Simulation summary

ωB97X-D3(BJ) gives the exchange reaction WH3Cl2(g) + AlH3(g) → WH4Cl(g) + AlH2Cl(g) a W-Cl distance (reacting bond in the first reactant) of 2.24 Å, a W-Cl Mayer bond order (reacting bond in the first reactant) of 1.19, a Hirshfeld charge on the W in the first reactant of 0.41 e, a Al-H distance (reacting bond in the second reactant) of 1.59 Å, a Al-H Mayer bond order (reacting bond in the second reactant) of 0.95 and a Hirshfeld charge on the Al in the second reactant of 0.49 e.
LAK on r2SCAN geometries gives an O atom (bonded to 3 In; 2.45 Å from the defect) at an O vacancy holding one H (charge +1; as H on metal; the missing O was bonded to 3 In and 1 Ga; nearest metals Ga at 1.9 Å, In at 2.2 Å, In at 2.3 Å, In at 2.7 Å and Zn at 3.0 Å) in amorphous mixed oxide of indium, gallium and zinc in the atomic proportions 3:1:2 (remark: such values missed their lab check; a learned potential made the glass) a quadrupole coupling C_Q of ¹⁷O of 4.26 MHz.
DD-r2SCAN predicts that Ni_Zr in monoclinic ZrO2 (net magnetization 2 μB (q = +2), 1 μB (q = +1), metastable geometry for q = +1) (remark: the same atoms are lower as another defect; the host itself traps this carrier about as well) has a transition level above valence band (+2/+1) of 0.84 eV and a transition level below conduction band (+2/+1) of 5.17 eV.
r2SCAN with semicore states gives a Zn atom (bonded to 4 O at 1.87 to 2.25 Å) in non-crystalline Ga-Zn oxide of metal composition Ga:Zn = 1:2 (sample 7, generated by quenching, no defect introduced) (remark: such values missed their lab check; a learned potential made the glass) a quadrupole coupling C_Q of ⁶⁷Zn of 41.8 MHz.
LAK with a full core hole on r2SCAN geometries gives an O atom (of a hydroxyl; neighbours Ga at 1.93 Å (which has 4 O), Ga at 2.17 Å (5 O); H at 0.971 Å; 0.97 Å from the defect) at interstitial H (charge +1; as a hydroxyl; nearest metals Ga at 2.4 Å, Ga at 2.7 Å, Ga at 2.7 Å, Ga at 3.4 Å and In at 3.5 Å) in amorphous mixed oxide of indium, gallium and zinc in the atomic proportions 2:3:1 (broadened by 1 eV, energy scale aligned to the experimental peak of ZnO) (remark: not checked against measurements; a learned potential made the glass) a peak cross-section of the O K-edge absorption (1st of 3 peaks) of 1.74 Mb, a peak cross-section of the O K-edge absorption (2nd of 3 peaks) of 0.80 Mb and a peak cross-section of the O K-edge absorption (3rd of 3 peaks) of 0.42 Mb.
RPBE//r2SCAN+rVV10 gives the etch step (*Ge)GeF3 → *GeF + GeF2(g) (GeF2 leaving; once the site has reacted with 2 HF) on Ge(110), with one H on each top Ge atom (1.36 nm² cell) (remark: r2SCAN+rVV10 missed its lab check on barriers) an activation barrier of 0.41 eV.
r2SCAN on HSE06 geometries gives Zr_Hf–Si_Hf in monoclinic HfO2 (P21/c) (charge -1, spin 1/2, about C1 symmetry, nucleus: Hf with 7 O at 2.03 to 2.24 Å, 3.46 Å from the atom with the most spin) (remark: the isotropic part lacks core polarization) an isotropic ¹⁷⁷Hf hyperfine coupling a of 14.8 MHz and an axial ¹⁷⁷Hf hyperfine coupling b (A∥ = a + 2b) of 0.84 MHz.
transition-state theory on HSE06-D3(BJ)//r2SCAN+rVV10 gives the reaction N-GaEt2* + NH3 + NH3 → N-GaEt(NH2)* + C2H6 + NH3 (co-reactant's ligand exchange; following N-H* + GaEt3 → N-GaEt2* + C2H6; the grafted Ga is bonded to one N and one NH2 of the surface) on β-Si3N4(0001) slab with 6.0 NH2 and 6.0 NH surface sites per nm² (periodic cell with a 1.50 nm² cross section) (remark: r2SCAN+rVV10 missed its lab check on barriers) a log10 of the rate constant of crossing the barrier in s⁻¹ (from the adsorbed state, 100 °C) of -12.4, a log10 of the rate constant of crossing the barrier in s⁻¹ (from the adsorbed state, 200 °C) of -7.5, a log10 of the rate constant of crossing the barrier in s⁻¹ (from the adsorbed state, 300 °C) of -4.4 and a log10 of the rate constant of crossing the barrier in s⁻¹ (from the adsorbed state, 400 °C) of -2.2.
rev-vdW-DF2 predicts that CH3C(O)CHC(CH2)O adsorbed on Si-terminated PtSi(011) (axes b < a < c) precovered with 15.8 Si per nm² (simulation cell of 1.58 nm² in the surface plane) (remark: the surface itself rearranges; the layer rearranges into a higher form than its reference, and a lower one may exist; the search may have missed a lower arrangement of the layer) has a net Bader charge on the adsorbate of -2.74 e, a work function change on adsorption of -0.31 eV and a highest harmonic wavenumber of the adsorbate of 3073 cm-1.
PBEsol ΔSCF on r2SCAN geometries gives V_As–Zn_Ga in GaAs (charge +2, atom: Zn with 3 As at 2.38 Å, part of the defect) (remark: such values missed their lab check, which had only other elements; one k-point can split like atoms by about 0.3 eV) a core-level Zn 2p binding-energy shift (relative to Zn on Ga's site at charge -1) of 1.11 eV.
ωB97M-V//ωB97X-D3(BJ) gives the gas-phase dissociation Sb(OH)(OiPr)2 → Sb(OiPr)2 + OH (remark: not checked against measurements) a bond dissociation energy at 0 K of 3.82 eV.
DD-PBE0 on HSE06 geometries predicts that K_Ga in β-Ga2O3 (charge +1, spin 3/2, on the Ga site with 4 O at a mean 1.84 Å, about C1 symmetry, nucleus: Ga with 6 O at 1.88 to 2.11 Å, 5.07 Å from the atom with the most spin) (remark: a lower, rearranged state exists) has a quadrupole coupling eQVzz/h of ⁶⁹Ga of -23.4 MHz and a net spin on the atom (in its Voronoi cell) of -0.010 electrons.
r2SCAN on r2SCAN+rVV10 geometries predicts that a surface Ti atom (bonded to 5 N, and to C of the adsorbate; 0.1 Å below the adsorbate-free surface's top heavy atom) beside intact adsorbed MgCp2 on bare TiN(100) (coverage 0.86 per nm²) (remark: partly dissociated, with a bond stretched by over 18%) has a Bader charge of Ti (ground state) of 1.83 e and a Bader charge of Ti (with the core hole, counting its charge) of 1.45 e.
r2SCAN on HSE06 geometries predicts that a pair made of substitutional vanadium on the silicon site and substitutional sulfur on the carbon site in 4H-SiC (4H polytype, charge +1, spin 1, on the quasi-cubic site of C and the quasi-cubic site of Si, about C3v symmetry, nucleus: C with 4 Si at 1.87 to 1.89 Å, 4.05 Å from the atom with the most spin, mean of 6 alike) has a net spin on the atom (in its Voronoi cell) of 0.007 electrons.
rev-vdW-DF2 predicts that the band of the antisymmetric Si-C stretch of CH3 bonded to Si (mixed with the rock of CH3 bonded to Si; the higher in wavenumber of 2 such; one mode per cell) at the reacting site after the step SiMe3Cl → SiMe3* + Cl* on bare Si(100), with buckled dimers (p(2×2)) (1.2 nm² cell) (remark: the product may have lower forms) has a mean length of the stretching bonds of 1.882 Å.
RPBE//r2SCAN+rVV10 gives the reaction Sr(C2H5)2* → Sr vacancy + Sr(C2H5)2(g) at a top Sr atom (originally bonded to 7 F) on (111) facet of SrF2 (lateral cell area of 1.29 nm²) (remark: not checked against measurements) a desorption energy of the etch product of 3.68 eV.
CCSD(T)//ωB97X-D3(BJ) gives gaseous Ir(dmae) (name: (2-dimethylaminoethoxo)iridium) (remark: not checked against measurements; spin-contaminated) a vertical electron affinity of 0.21 eV.
RPBE//rev-vdW-DF2 gives the surface step Ir(acac)3* → Ir(CH3C(O)CC(CH3)O)(acac)2* + H* on a slab of Ir(111) carrying 3.7 preadsorbed CH3 per nm² (1.61 nm² cell, acac: acetylacetonate) an energy of the transition state less that on the clean surface, both relative to the gas of 1.66 eV.
r2SCAN+rVV10 gives the reaction O(surface) + H2S(g) → S(surface) + H2O(g) on initially bare α-quartz SiO2(0001), closed by siloxane bridges, after replacing 7.0 O per nm² by S (lateral cell area of 1.44 nm²) (remark: not checked against measurements) a mean reaction energy (from zero up to this coverage) of 1.32 eV and a mean reaction energy (from 4.9 per nm² up to this coverage) of 1.26 eV.
TASK predicts that substitutional lanthanum (La_Al) near the interface in an amorphous Al2O3-on-InGa3Zn2O8 stack, both layers amorphous (site in the amorphous InGa3Zn2O8 film, 0.4 Å off interface 1, CN = 5 (O)) (remark: one site in one model; a metastable level in HSE06; includes a wider rearrangement of the stack; involves a charge at which the stack's own anions bond to each other; not converged with the cell's size) has a transition level above valence band of amorphous InGa3Zn2O8 (+2/+1) of 1.24 eV.
r²SCAN gives Co substituting for Ni at the Σ5 (210)[001] symmetric tilt grain boundary in fluorite NiSi2 (one solute atom per 1.30 nm²) (remark: not checked against measurements; the cut leaves faces that lie above the crystal's plain ones) a Rice-Wang change in the work of separation per solute atom (negative if embrittling) (solute at its most stable site on either fracture surface) of 0.45 eV, a change in the work of separation per area (solute at its most stable site on either fracture surface) of 0.06 J/m² and a free-surface segregation energy from a substitutional site in bulk NiSi2 (negative if bound) (solute at its most stable site on either fracture surface) of 0.55 eV.
LC-ωPBE-D3(BJ)/SMD//B3LYP-D4 predicts that aqueous HO2⁻ oxidizing the Si-Si bond of the SiGe model cluster Si(OH)3-Si(GeH3)3 (3 extra explicit H2O, [etchant] = 1 M, multistep oxidation pathway) (remark: this method missed its lab check) has a Gibbs energy of the reactant complex relative to the separated reactants (25 °C) of -17.3 kJ/mol, a Gibbs energy of the first transition state relative to the separated reactants (Si-O forms, 25 °C) of 27.2 kJ/mol, a Gibbs energy of the intermediate relative to the separated reactants (adduct, 25 °C) of 7.4 kJ/mol, a Gibbs energy of the second transition state relative to the separated reactants (Si-O forms, Si-Si breaks, O-O breaks and 2 H transfers, 25 °C) of 53.0 kJ/mol and a Gibbs energy of the product complex relative to the separated reactants (25 °C) of -512.8 kJ/mol.
rev-vdW-DF2 predicts that an ordered monolayer of the phosphonic acid C6H6F9O3P (R-PO(OH)2 → RPO3H* + H*, R = 1H,1H,2H,2H-perfluorohexyl, H* on a surface anion) on unpassivated (10-10) face of wurtzite ZnO (2-molecule cell, 2.39 molecules/nm²) (remark: this kind of calculation missed its lab check) has a monolayer thickness (from the uncoated surface's top atom to the molecules', not counting H) of 7.9 Å.
HSE06 on r2SCAN geometries predicts that an In atom (bonded to 6 O; 3.71 Å from the defect) at an O vacancy holding one H (charge -1; as H on metal; the missing O was bonded to 2 Ga and 2 Zn; nearest metals Ga at 1.6 Å, Zn at 1.7 Å, Zn at 2.0 Å, Ga at 2.5 Å and Zn at 3.4 Å) in amorphous InGaZnO4 (cooled at 3 K/ps) (remark: such values missed their lab check, which had only other elements; a learned potential made the glass; it may ionize in a larger cell; metals trap two of the electrons, and in HSE06 such forms are almost never as stable as charge +1) has a quadrupole coupling C_Q of ¹¹⁵In of 257 MHz.